1. antiperovskite Na<sub>3</sub>TeH, bismuth substitutional on tellurium, 1 in 8: v2-sregTM net magnetic moment of the simulation cell (spin only) 0.996 μ_B, largest local spin magnetic moment μ<sub>spin</sub> 0.339 μ_B
2. Fe<sub>6</sub>SiGe [P4/mmm, #123]: PBEsol mass per unit volume 8.316 g/cm^3, mean distance to the closest neighbouring atom 2.409 Å, average bond length from Ge to its 8 closest atoms 2.435 Å, average bond length from Si to its 8 closest atoms 2.400 Å
3. KReCl6 [Fm-3m]: SevenNet-0 (machine-learned potential) bulk modulus B 8 GPa
4. rhombohedral LaGaO3 [R-3c], Sr substituting for La, 1 in 8: PBEsol theoretical widest band gap in the vicinity of the Fermi level 3.695 eV, theoretical HOMO-LUMO energy gap ΔE<sub>HL</sub> 0.000 eV; vs experiment: undoped LaGaO3 (orthorhombic perovskite, Pnma): band gap 4.4 eV
5. ScNaAsPO<sub>7</sub> [P1, #1]: BEEF-vdW (remark: doubtful: it includes the strain energy of another functional's geometry) formation energy per atom -2.3 eV per atom
6. Nb2Rh [I4/mcm], (101) surface, 8.0 Å film: PET-MAD-S 1.6 (machine-learned potential) surface energy 2.4 J m-2
7. Ir2Rh3Co5 [P3m1]: PBEsol near-E<sub>F</sub> spin polarization -8.17 %, largest local spin magnetic moment μ<sub>spin</sub> 1.815 μ_B
8. Cu<sub>3</sub>Ni [I4/mmm, #139], (100) surface plane, 8.9 Å film: HSE06 (remark: doubtful: it includes the strain energy of another functional's geometry) surface energy 1.6 J m-2
9. palladium monotelluride [R3m, #160], neutral palladium vacancy, 30-atom cell, Te-rich: PET-OMAD-S (machine-learned potential) energy of formation 0.3 eV
10. MgCd2Hg4Te7 [P1], In substituting for Hg (site 2 of 4), 1 in 8: r2SCAN a-axis length 4.674 Å, lattice parameter b 10.38 Å, cell parameter along the c axis 11.35 Å, average distance from the impurity site to the 4 nearest atoms 2.868 Å, lattice volume change on a per-atom basis 1.272 %
11. GaY<sub>3</sub>Se<sub>6</sub> [Cmc2<sub>1</sub>, #36]: HSE06 mass per unit volume 5.173 g/cm^3, mean distance to the closest neighbouring atom 2.609 Å, a-axis length 11.16 Å, lattice parameter b 13.87 Å, cell parameter along the c axis 6.722 Å, mean Se NN distance 2.543 Å
12. Ga<sub>4</sub>Ti<sub>2</sub>Ca [I4/mmm, #139], (100) surface plane, 10.2 Å film: LDA workfunction 4.6 eV